B3LYP-D4/C-PCM run on aqueous Zr(OH)F2-OZr(OH)3 + HF reaction (Zr–O cleavage, ZrO2 cluster model), 3 further explicit waters, etchant at 1 mol/L, a path on which the metal first binds the new group (remark: this method missed its lab check; the metal has fewer neighbors than in many solids, so may react far more easily than its film; the metal may hold too few waters; ωB97M-V's barriers on metals are below measured ones; forms with a further bridge, which can be much lower, were left out) finished: ΔG at 25 °C from the lower to the upper of the two points defining the ωB97M-V barrier = 52.9 kJ mol⁻¹
G0W0@ωB97X-D3(BJ)//ωB97X-D3(BJ) run on gaseous GaH3(PMe3), name: trihydrido(trimethylphosphine)gallium finished: BE of occupied level 1 (levels counted from the highest, degeneracies grouped) = 9.8 eV
RPBE run on Si diffusion along the (11-21)[1-100] symmetric tilt grain boundary in hcp Ru (remark: the same calculation in r2SCAN missed its lab check) finished: total activation energy for diffusion along [1-100] = 2.87 eV, total activation energy for diffusion along [11-2-6] = 2.93 eV, activation energy in the easiest direction minus the bulk value = -1.15 eV, activation energy of the triple product sδD_gb minus that of bulk diffusion (easiest direction) = -1.86 eV
ωB97X-D3(BJ) run on gas-phase proton-transfer reaction SnCl2 + PH3 → Sn(PH2)Cl + HCl finished: d(Sn–P) of the new bond in the first product = 2.51 Å, Mayer bond index for the Sn-P bond formed in the first product = 1.06, partial atomic charge (Hirshfeld) on Sn in product 1 = 0.37 e, d(H–Cl) of the new bond in the second product = 1.28 Å, H-Cl Mayer BO (bond formed, product 2) = 0.99
HSE06+D3(BJ)//r²SCAN+rVV10 run on adsorbed Co6 cluster on an α-cristobalite SiO2(101) slab with areal densities of 2.4 nm⁻² for OSi(CH3)3 and 2.4 nm⁻² for OH, unreacted with the surface (remark: the same calculation in r2SCAN+rVV10 missed its lab check; may include a change of the surface itself; an atom lies within the surface; a lower flat form between the capping groups may have been missed; rests on an intact structure that is metastable against reacting with the surface; the program warned about an electronic state; the flat form may be barely stable, or a saddle; the flat form isn't level) finished: heaped or upright form energy, taken relative to the flat-lying form = -1.99 eV
PBEsol ΔSCF on r²SCAN geometries run on 4H-SiC (P63mc, hexagonal), (Be_{Si} + P_{C}) complex, 4H polytype, charge -1, on the Si site with 4 C at 1.89 to 1.90 Å and the C site with 4 Si at 1.89 Å, atom: Be with 3 C at 1.85 to 1.86 Å and 1 P at 2.05 Å, part of the defect (remark: such values missed their lab check, which had only other elements) finished: Be 1s XPS chemical shift vs. Be on the Si site (q = -2) = 0.21 eV
HSE06 on r²SCAN geometries run on indium zinc oxide (amorphous, 1 In per 5 Zn), O atom (bonded to 4 Zn at 1.93 to 2.04 Å), defect-free, quenched sample 3 (remark: such values missed their lab check; a learned potential made the glass) finished: oxygen-17 quadrupolar coupling C_Q = 1.79 MHz
LAK on r²SCAN geometries run on indium zinc oxide (amorphous, 1 In per 3 Zn), In atom (bonded to 6 O; 3.59 Å from the defect) at interstitial H (charge -1; as H on metal; nearest metals Zn at 1.6 Å, In at 1.9 Å, Zn at 2.4 Å, Zn at 3.1 Å and Zn at 3.4 Å) (remark: such values missed their lab check, which had only other elements; a learned potential made the glass; usually not the lowest form at this charge) finished: nuclear quadrupole interaction constant C_Q(¹¹⁵In) = 77 MHz
DFT (PBEsol) run on polar orthorhombic (Pca21) Hf0.5Zr0.5O2 with Tb on 6.25% of the cation sites and compensating vacancies on 1.56% of the O sites, stress-free, one quasi-random Hf15Zr15Tb2O63 cell, single domain, axis 1 the long one and 3 along the polarization as counted from fluorite (remark: not checked against measurements) finished: elastic constant C11 = 358 GPa, elastic constant C22 = 368 GPa, elastic constant C33 = 363 GPa, elastic constant C23 = 125 GPa, elastic constant C13 = 115 GPa, elastic constant C12 = 146 GPa
rev-vdW-DF2 run on elementary step *H2 → 2 *H on Mo(110) in the presence of 2.3 adsorbed EtCp per nm², 1.75 nm² cell (remark: not checked against measurements; an adsorbed state may be short-lived; it may split as it lands) finished: reaction energy relative to isolated adsorbed species, without coadsorbate interactions = -1.25 eV
DD-r²SCAN run on hexagonal La2O3 (P-3m1, trigonal), (N_{O} + Si_{La}) complex, in its lowest form at each charge (remark: not checked against measurements) finished: (2+/0) transition level above the valence band = 2.46 eV, dε(+2/0)/dP, referenced to the VBM = 2 meV/GPa, ∂(E_CBM − ε(+2/0))/∂P = 1 meV/GPa
HSE06 on r²SCAN geometries run on amorphous In-Ga-Zn-O (In:Ga:Zn = 5:1:3), Zn atom (bonded to 4 O; 3.83 Å from the defect) at interstitial H (charge +1; as a hydroxyl; nearest metals Ga at 2.5 Å, In at 2.6 Å, In at 2.6 Å, In at 2.9 Å and In at 3.1 Å) (remark: such values missed their lab check; a learned potential made the glass) finished: electric quadrupole interaction constant C_Q(⁶⁷Zn) = 38.0 MHz
CCSD(T)//ωB97X-D3(BJ) run on the gas-phase dissociative electron attachment e⁻ + SiCpMe3 → SiMe3⁻ + Cp (remark: not checked against measurements) finished: thermodynamic energy threshold E_thr at 0 K = 2.39 eV
transition-state theory on r²SCAN+rVV10 run on a-Si3N4 surface at coverages of 4.3 nm⁻² for NH2 and 4.3 nm⁻² for NH, etch step (*N)2(*NH)Si(NH2) + HCl(g) → (*N)2(*NH)SiCl + NH3(g) (HCl replacing NH2), at the Si that starts bonded to N at 1.71, N at 1.71, N at 1.81 and N at 1.85 Å, whose 1.71 Å bond breaks, 1.16 nm² cell (remark: this method missed its lab check on barriers; a higher saddle may lie on the way; a proton is already shared or passed in the adsorbed state; its edge-sharing tetrahedra may be unusually reactive; one patch of a glass that a learned potential made; one site of one small amorphous model; the saddle covers only a later part of the step; the surface is metastable, as it has a lower form) finished: decadic logarithm of the barrier-crossing rate constant in s⁻¹ from the adsorbed state at 25 °C = -15.1, decadic logarithm of the barrier-crossing rate constant in s⁻¹ from the adsorbed state at 250 °C = -3.1, decadic logarithm of the barrier-crossing rate constant in s⁻¹ from the adsorbed state at 600 °C = 3.2
r²SCAN+rVV10 run on CO2 on aminated m-HfO2(001) with 3.8 nm⁻² of bridging NH2 and 3.8 nm⁻² of bridging OH, coverage 0.95 per nm², intact (remark: the surface is metastable, as it has a lower form; at best metastable, as a reacted form is lower in r2SCAN+rVV10) finished: shortest interfacial O-Hf bond, adsorbate O to substrate Hf = 2.18 Å, shortest interfacial C-O bond, adsorbate C to substrate O = 1.44 Å, d_min(H···O) for N-H···O hydrogen bonds donated by the surface = 2.27 Å, largest change in d(C–O) from the free to the adsorbed molecule = 0.124 Å
HSE06 ΔSCF run on nitrided SiO2 on the (0001) and (000-1) faces of 4H-SiC, C atom (bonded to 2 H at 1.09 to 1.10 Å and 2 Si at 1.91 to 1.97 Å; bonded to the added H; 1.3 Å into the amorphous SiO2 from the interface at the Si face (0001) of 4H-SiC) at interstitial H (charge -1; 1.5 Å into the amorphous SiO2 from the interface at the Si face (0001) of 4H-SiC) in a stack (remark: atoms' shifts narrowly missed their lab check; one small model of the interface; includes a wider rearrangement of the stack; atoms move off their sites; includes this model's interface dipole) finished: ΔBE(C 1s) vs. the interior average of defect-free 4H-SiC = -0.22 eV
r2SCAN meta-GGA run on AlSb (F-43m, cubic), Al-site Au in the core of the 30° Al-core Shockley partial, Burgers vector 1/6⟨112⟩, line along ⟨110⟩, glide plane (111), core structure: glide set, with its core atoms paired along the line, one defect per 17.5 Å of line finished: distance between gold and its closest atom in the bulk, charge -2 = 2.67 Å, q_Löwdin(Au), bulk, defect charge -2 = 0.51 e
G0W0@ωB97X-D3(BJ)//ωB97X-D3(BJ) run on gaseous SiF, name: fluorosilylidyne radical (remark: not checked against measurements) finished: BE of occupied level 1 (levels counted from the highest, degeneracies grouped) = 7.5 eV, BE of occupied level 2 (levels counted from the highest, degeneracies grouped) = 12.1 eV, BE of occupied level 3 (levels counted from the highest, degeneracies grouped) = 13.2 eV, BE of occupied level 4 (levels counted from the highest, degeneracies grouped) = 16.0 eV, BE of occupied level 5 (levels counted from the highest, degeneracies grouped) = 16.3 eV, BE of occupied level 6 (levels counted from the highest, degeneracies grouped) = 18.6 eV
r2SCAN meta-GGA run on amorphous In-Ga-Zn-O (In:Ga:Zn = 10:1:1), O atom (bonded to 3 In and 1 Zn; 2.64 Å from the defect) at interstitial H (charge -1; as H on metal; nearest metals In at 1.8 Å, Zn at 2.2 Å, In at 2.8 Å, In at 3.2 Å and In at 3.2 Å) (remark: not checked against measurements; a learned potential made the glass; usually not the lowest form at this charge; includes a lasting rearrangement of the glass; without the cell's charged background, about 0.2 eV higher per unit of positive charge; with the core hole its sign may differ) finished: O 1s binding energy shift in the initial-state approximation, relative to the O mean in the pristine film = 0.10 eV, initial-state contribution to the O 1s binding energy shift, referenced to the same atom with no defect present = -0.24 eV
rev-vdW-DF2 run on Ti(CH3)Cl3(ads) → Ti(CH2)Cl3(ads) + H(ads) on Al-terminated Al3Ti(110) (remark: this method puts whole depositions too far uphill) finished: reaction energy relative to isolated adsorbed species, without coadsorbate interactions = 0.45 eV
LAK ΔSCF on r²SCAN geometries run on gallium zinc oxide (amorphous, 5 Ga per 1 Zn), Ga atom (with a share of the trapped electrons; neighbours O at 1.92, 1.98 and 2.09 Å; nearest metal Zn at 2.47 Å; 3.84 Å from the defect) at interstitial H (charge -1; as a hydroxyl; nearest metals Ga at 2.5 Å, Zn at 2.6 Å, Ga at 2.7 Å, Zn at 2.8 Å and Ga at 3.0 Å) (remark: not checked against measurements; a learned potential made the glass; metals trap two of the electrons; without the cell's charged background, about 0.2 eV higher per unit of positive charge) finished: XPS chemical shift ΔEb of the Ga 2p level relative to its mean in the defect-free film = -0.54 eV
BEEF-vdW on rescaled rev-vdW-DF2 geometries run on In at one Ti site 4.2 Å deep in the TiN(100) slab (remark: the same calculation in rev-vdW-DF2 missed its lab check on pure metals) finished: ΔE_sub (In from InH3(g) − 3/2 H2(g), Ti to Ti(s)) = 4.01 eV
r2SCAN meta-GGA run on α-Ga2O3 (R-3c) with Sb/(Sb+Ga) = 3.12% (1.3×10²¹ cm⁻³), periodic array of neutral dopants, at the undoped r2SCAN lattice, no spin-orbit coupling (remark: not checked against measurements) finished: shift of the valence band maximum on doping, referenced to the host atomic cores = -0.016 eV, remaining spectral weight at the top of the valence band = 95 %, Sb-projected weight of the valence-band edge = 0.5 %
r²SCAN+rVV10 run on Mo-site-doped 2H-MoSe2 (P63/mmc) with an atomic ratio Re/(Mo + Re) of 4.17% (6.7×10²⁰ cm⁻³), bulk layered crystal, periodic array of neutral dopants, at the undoped r2SCAN+rVV10 lattice (remark: not checked against measurements; rough, as the carriers share unlike valleys) finished: ⟨Δa/a⟩ expected on full cell relaxation = -0.102 %, strain along the c axis if the cell were allowed to relax = -0.173 %, eigenstrain perpendicular to the c axis = -0.066 %, linear lattice strain per unit dopant concentration = -1.51 Å3, calculated bandgap shift caused solely by the dopants' lattice strain = -0.008 eV